Simulation summary

compound, space group, functional, computed E_gap [eV]
TlCdHfF₇, Cmcm, DFT-HSE06, 6.36